Calculated properties

Crystal	Space group	Case	Functional	Remark	Result	experiment
Ca4SbBr5	I41/amd	-	HSE06 hybrid DFT	-	calculated bandgap 2.73 eV	-
Mg2CdZn2Se5	Imm2	-	HSE06 hybrid DFT	-	calculated bandgap 2.45 eV	-
osmium sesquisilicide (Os2Si3)	Pbcn	-	r2SCAN meta-GGA	-	crystal density 11.01 g/cc; energy above the convex hull of competing phases -11 meV atom⁻¹; cohesive energy Ec 6.50 eV atom⁻¹	density = 11.15 g/cm³ (orthorhombic Ru2Ge3 type, X-ray density)
GaLiGe2Si5As2	P1	-	r2SCAN+rVV10	-	crystal density 3.66 g/cc; energy above the convex hull of competing phases 27 meV atom⁻¹; cohesive energy Ec 4.08 eV atom⁻¹	-
NiCsO2	I-42d	-	r2SCAN+U	-	crystal density 5.27 g/cc; energy above the convex hull of competing phases 79 meV atom⁻¹	-
ZnGaAlGeN4	I-4	-	HISS	-	calculated HISS band gap 4.57 eV; calculated difference between the lowest direct and fundamental band gaps (E_dir − Eg) in HISS 0.00 eV	-
beryllium phosphide (Be3P2)	Ibam	-	r2SCANh	-	net magnetization 0.00 μ_B/atom	-
Au6Sc5LuSb8	P1	-	r2SCAN+rVV10	-	calculated bandgap 0.64 eV	-
(0001) Nb3LaS6 surface	P6322	-	r2SCAN+rVV10	-	IP 1.86 eV	-
ZrRu2Sb	I4/mmm	-	r2SCAN meta-GGA	the magnetic order is undecided	largest atom-resolved magnetic moment 0.53 μB; magnetization 0.17 T; abs((N_↑ − N_↓)/(N_↑ + N_↓)) at EF 100 %; lowest energy among non-FM spin configurations, referenced to FM 3 meV per magnetic atom	-
CaAg2Si2	I4/mmm	spin-orbit: if heavy	phonons alone in r2SCAN, at 300 K	-	intrinsic (phonon-limited) resistivity ρ at 300 K 9.00 uOhm cm; electron λ_mfp (300 K, r2SCAN, any SOC correction applied) 17.1 nm	-
LiIn3GaP3TeS	Imm2	temperature: 300	r2SCAN+rVV10	-	lattice thermal conductivity along the most conductive direction at 300 K (BTE, r2SCAN) 15.81 W/(m·K); lattice contribution to the thermal conductivity at 300 K (directional average, single isotope per element, r2SCAN + BTE) 11.05 W/(m·K); 4ph scattering rate Γ_4ph normalised by the total rate for heat-carrying modes at 300 K (BTE with r2SCAN force constants) 21.0 %; cutoff MFP giving half of the total lattice thermal conductivity at 300 K by the BTE with the r2SCAN meta-GGA 68.9 nm; lattice thermal conductivity along the a axis at 300 K from the Boltzmann transport equation with r2SCAN 13.59 W/(m·K); κph(300 K) parallel to b from the Peierls–Boltzmann equation at the r²SCAN level 15.81 W/(m·K)	-